## ScI₂ surface species on ScSi(010) with Sc and Si in the topmost layer (axis lengths c < a < b)
rev-vdW-DF2 results
minimum bond length from adsorbed-species scandium to surface silicon: 2.61 Å
d_min(Sc_ads-Sc_surf): 3.39 Å
minimum bond length from adsorbed-species iodine to surface scandium: 2.95 Å
scandium–iodine bond length in the adsorbate: 2.83 Å